Calculated properties

* Y2SH4 in R-3m, #166: MACE-MPA-0 (machine-learned potential) (remark: without LO-TO splitting) highest-frequency Γ mode without LO–TO splitting 1181 1/cm
* Mo2SSeTe2 in R3m: DFT-LDA (remark: without LO-TO splitting) highest-frequency Γ mode without LO–TO splitting 416 1/cm
* ScPdAs in F-43m, #216: WC (remark: without LO-TO splitting) highest-frequency Γ mode without LO–TO splitting 235 1/cm
* Cd3Zn3S2Te4 in P3m1, #156: PET-OMAD-S (machine-learned potential) c44 16.25 GPa, Poisson's ratio ν_H in the Hill approximation 0.336, polycrystalline longitudinal sound velocity 3.629 km s⁻¹, polycrystalline shear wave velocity 1.806 km s⁻¹, θ_D from the mean sound velocity 198.9 K
* 2H-SiC in P6_3mc, #186, under uniaxial strain of -0.8% in the [1-100] direction: PET-OMat-S (machine-learned potential) strain energy E_s 0.972 meV atom⁻¹, uniaxial stress (tension positive) -3.745 GPa
* LaBiAl2O6 in Imm2, #44, under uniaxial strain of +1.5% in the [100] direction: GGA-PBEsol (remark: doubtful: this method may have relaxed the cell to another structure than the given one) theoretical direct band gap 3.275 eV
* Nb3W2Mo in P2/m, #10: r2SCAN+SOC density of states within about 0.2 eV of the Fermi energy 0.617 states/eV per atom
* HfNi6Al in P-6m2: GGA-PBEsol ρ(300 K) 27 μΩ-cm
* anatase TiO2, (001) in-plane biaxial strain of -1.6%: GFN1-xTB (tight binding) theoretical direct band gap 1.821 eV [experiment: unstrained TiO2 (anatase, I41/amd): smallest direct gap = 3.5 eV]
* Mg2AuIn in P4/mmm, #123: r2SCAN+rVV10 density of states within about 0.2 eV of the Fermi energy 0.304 states/eV per atom, mean magnitude of the group velocity on the Fermi surface 12.57 10⁵ m/s
* YWN3 in R3c, #161: r²SCAN ε_s 65
* RhGa2In in I-4m2: MACE-MPA-0 (machine-learned potential) V/N 17 Å³/atom